Computed values

We ran r²SCAN on a Mg substitutional in cubic diamond (carbon) (spin magnetic moments of 2 and 1 μB in charge states 0 and -1, respectively) (remark: such values missed their lab check) and found that its FWHM at 0 K of the luminescence from hole capture by a centre of charge -1 is 0.10 eV.